Simulation summary

At the LAK on r2SCAN geometries level, an O atom (bonded to 2 Ga and 1 Zn; 3.94 Å from the defect) at an O vacancy holding two H (charge 0; as two H on metals; the missing O was bonded to 2 In and 1 Zn; nearest metals In at 2.0 Å, In at 2.1 Å, Zn at 2.2 Å, Ga at 2.9 Å and Zn at 3.3 Å) in a-InGaZnO4 (cooling rate 3 K/ps) (remark: such values missed their lab check; a learned potential made the glass; the sign means little, as η is near 1) shows a nuclear quadrupole coupling constant C_Q of ¹⁷O of -4.50 MHz.